Computed values

NaPtBi (P63/mmc) was studied in DFT-LDA, where its density equals 11.76 g/cm³, its energy above competing phases equals 12 meV/atom and its states at Fermi level equals 0.35 per eV per atom.